{"formula": "tetragonal PrCo2Ge2", "sg": "I4/mmm", "xc": "DFT-r2SCAN", "shortest Co–Ge distance [Å]": 2.35, "shortest Pr–Ge distance [Å]": 3.21}
{"formula": "monoclinic C13H13N", "sg": "P21", "xc": "r2SCAN+rVV10", "shortest C–H distance [Å]": 1.08, "shortest C–N distance [Å]": 1.32, "shortest C–C bond length [Å]": 1.37}
{"formula": "tetragonal LaMg2Ni2", "sg": "I4/mmm", "xc": "DFT-r2SCAN", "shortest Ni–Ni bond length [Å]": 2.35, "shortest Mg–Ni distance [Å]": 2.69, "shortest La–Ni distance [Å]": 3.11}
{"formula": "Fr4ZnP2", "sg": "R-3m", "xc": "r2SCAN+rVV10", "shortest Zn–P distance [Å]": 2.20, "shortest Fr–P distance [Å]": 3.56}
{"formula": "tetragonal BaGdAgFeO5", "sg": "P4mm", "xc": "r2SCAN+U", "shortest Fe–O distance [Å]": 1.83, "shortest Ag–O distance [Å]": 2.02, "shortest Gd–O distance [Å]": 2.43, "shortest Ba–O distance [Å]": 2.87}
{"formula": "C19H12F5NO2S", "sg": "P-1", "xc": "r2SCAN+rVV10", "shortest H–N distance [Å]": 1.02, "shortest C–H distance [Å]": 1.08, "shortest C–F distance [Å]": 1.33, "shortest C–C bond length [Å]": 1.38, "shortest O–S distance [Å]": 1.43}
{"formula": "cubic CoAl12", "sg": "Im-3", "xc": "DFT-r2SCAN", "shortest Co–Al distance [Å]": 2.66}
{"formula": "monoclinic MnSnF4", "sg": "C2/c", "xc": "r2SCAN+U", "shortest Mn–F distance [Å]": 2.06, "shortest Sn–F distance [Å]": 2.46}
{"formula": "NiAlAm3S7", "sg": "P63", "xc": "DFT-r2SCAN", "shortest Al–S distance [Å]": 2.24, "shortest Ni–S distance [Å]": 2.41, "shortest Am–S distance [Å]": 2.79}
{"formula": "La4Ni3Bi8", "sg": "P-4m2", "xc": "r2SCAN+rVV10", "shortest Ni–Bi distance [Å]": 2.60, "shortest La–Ni distance [Å]": 3.21, "shortest Bi–Bi bond length [Å]": 3.22}
{"formula": "tetragonal SrPtSnSi2", "sg": "I4mm", "xc": "DFT-r2SCAN", "shortest Pt–Si distance [Å]": 2.44, "shortest Pt–Sn distance [Å]": 2.69, "shortest Sr–Sn distance [Å]": 3.36}
{"formula": "orthorhombic K2BaPbBi2", "sg": "Pmc21", "xc": "r2SCAN+rVV10", "shortest Pb–Bi distance [Å]": 3.10, "shortest Ba–Bi distance [Å]": 3.47, "shortest K–Bi distance [Å]": 3.51}
{"formula": "monoclinic Sr2NpTiO6", "sg": "C2/m", "xc": "r2SCAN+U", "shortest Ti–O distance [Å]": 1.98, "shortest Np–O distance [Å]": 2.22, "shortest Sr–O distance [Å]": 2.51}
{"formula": "monoclinic Hf4AuSi4", "sg": "C2/m", "xc": "DFT-r2SCAN", "shortest Si–Si bond length [Å]": 2.37, "shortest Au–Si distance [Å]": 2.49, "shortest Hf–Si distance [Å]": 2.68}
{"formula": "orthorhombic KH2Br", "sg": "Pmmn", "xc": "r2SCAN+rVV10", "shortest H–H bond length [Å]": 0.75, "shortest H–Br distance [Å]": 3.12, "shortest K–Br distance [Å]": 3.24}
{"formula": "monoclinic C6H6N2S", "sg": "P21/c", "xc": "r2SCAN+rVV10", "shortest H–N distance [Å]": 1.02, "shortest C–H distance [Å]": 1.08, "shortest C–N distance [Å]": 1.32, "shortest C–S distance [Å]": 1.68}
{"formula": "orthorhombic RbPuBr3", "sg": "Pnma", "xc": "r2SCAN+U", "shortest Pu–Br distance [Å]": 3.01, "shortest Rb–Br distance [Å]": 3.37}
{"formula": "monoclinic Na3Sm2SbTe6", "sg": "C2/m", "xc": "r2SCAN+rVV10", "shortest Sb–Te distance [Å]": 3.07, "shortest Sm–Te distance [Å]": 3.13, "shortest Na–Te distance [Å]": 3.20}
{"formula": "tetragonal LiBa2Cu3Sb4", "sg": "P-4m2", "xc": "DFT-r2SCAN", "shortest Cu–Sb distance [Å]": 2.65, "shortest Li–Sb distance [Å]": 2.76, "shortest Li–Ba distance [Å]": 3.52}
{"formula": "triclinic Ag2PbCuBr6", "sg": "P1", "xc": "r2SCAN+rVV10", "shortest Cu–Br distance [Å]": 2.47, "shortest Ag–Br distance [Å]": 2.71, "shortest Pb–Br distance [Å]": 2.94}
{"formula": "tetragonal Y2Cu3InGa4", "sg": "P-4m2", "xc": "DFT-r2SCAN", "shortest Cu–Ga distance [Å]": 2.32, "shortest In–Ga distance [Å]": 2.63, "shortest Y–Ga distance [Å]": 3.13}
{"formula": "KScSn2Br8", "sg": "P2/m", "xc": "r2SCAN+rVV10", "shortest Sc–Br distance [Å]": 2.66, "shortest Sn–Br distance [Å]": 2.87, "shortest K–Br distance [Å]": 3.13}
{"formula": "orthorhombic ordered BaGe0.5Si0.5", "sg": "Amm2", "xc": "DFT-r2SCAN", "shortest Si–Si bond length [Å]": 2.45, "shortest Ge–Si distance [Å]": 2.60, "shortest Ba–Si distance [Å]": 3.41, "shortest Ba–Ge distance [Å]": 3.45}
{"formula": "tetragonal tripotassium hexafluoronickelate", "sg": "I4/m", "xc": "r2SCAN+U", "shortest Ni–F distance [Å]": 1.81, "shortest K–F distance [Å]": 2.52}